Calculations on the first transition state in the aqueous cleavage of the Si-O bond of Si(OH)2F-OSi(OH)3 (a cluster model of SiO2) by OH⁻ (1 further explicit water, etchant at 1 mol/L, associative path; at this point: Si-O forms and H transfer) with ωB97M-V/SMD//B3LYP-D4 yield a bond order (Wiberg) of the Si–O linkage to the departing fragment of 0.72, a q_IAO(central Si) of 1.95 e, an IAO charge on the leaving O of -1.03 e and a Wiberg bond order (WBO) of the forming silicon–oxygen bond of 0.24. With rev-vdW-DF2, we obtain for an ordered monolayer of the thiol C12H10S (R-SH → RS* + ½ H2, R = biphenyl-4-yl) on bare Ag(111) (3.97 molecules per nm², 2 per cell) (remark: not checked against measurements) a work function of the surface without the monolayer of 4.80 eV. Calculations on the ligand transfer F* + Sn(acac)2 → acac* + SnF(acac), which hands acac to a top Zr atom (originally bonded to 6 F) on ZrF4(100) in the β phase (1.54 nm² cell) with ωB97M-V//r2SCAN+rVV10 (remark: r2SCAN+rVV10 missed its lab check on barriers; a lower path may exist) yield an activation energy from the adsorbed state of 0.03 eV, an energy of the transition state relative to the isolated reactants of -1.82 eV, a reverse activation energy from the adsorbed products of 1.13 eV and an overall barrier height with desorption, max(E_j − E_i) for state j after state i of 1.71 eV. Calculations on a pair made of a vacancy and an interstitial O atom (V_Ge–O_i) in Ge-I (at the measured lattice, charge -1, spin 1/2, about Cs symmetry, nucleus: Ge with 3 Ge at 2.46 to 2.55 Å, with the most spin) with DD-PBE0 on HSE06 geometries (remark: probably depends on the cell's size; sensitive to the k-mesh; the isotropic part lacks core polarization) yield an isotropic component of the germanium-73 hyperfine tensor of -179 MHz and an anisotropic ⁷³Ge hyperfine coupling constant b (A∥ = a + 2b) of -6.32 MHz. With transition-state theory on r2SCAN+rVV10, we obtain for bis(ethylcyclopentadienyl)ruthenium adsorbed on a full inhibitor layer of (dimethylamino)trimethylsilane (bound by SiMe3(NMe2) + H* → SiC3H9* + C2H7N; 2.7 per nm²) on a-WO3 surface (4.1 OH nm⁻²) representing the native oxide of tungsten (1.46 nm² cell, gas at 10 Pa) (remark: not checked against measurements; one patch of a glass that a learned potential made; with estimated vibrations) a log10 of the equilibrium fractional coverage of the molecular (non-dissociated) precursor state at 250 °C, ignoring its reactions of -8.7. Calculations on the gas-phase dissociative ionization e⁻ + InMeI2 → InMeI + I⁺ + 2 e⁻ with CCSD(T)//ωB97X-D3(BJ) (remark: not checked against measurements) yield a thermodynamic energy threshold E_thr at 0 K of 13.06 eV. Calculations on ScRe2 (P63/mmc) (r2SCAN structure) with PBEsol yield a ρ₀λ product along a (constant mean free path approximation) of 13.8 ×10⁻¹⁶ Ω m², a ρ₀λ product along c (constant mean free path approximation) of 9.69 ×10⁻¹⁶ Ω m² and a ratio λ/⟨σ⟩ of mean free path to direction-averaged conductivity (constant λ) of 12.1 ×10⁻¹⁶ Ω m². Calculations on a pair of neutral Co and Pb atoms in vacuum (lowest electronic state found, classical scattering by the repulsive part of the potential, by centre-of-mass energy) with scalar-relativistic CCSD(T) (remark: not checked against measurements; less sure, as one determinant describes the pair poorly) yield a cross section for momentum transfer at an energy of 100 eV of 4.76 Å² and a cross section for momentum transfer at an energy of 300 eV of 3.03 Å².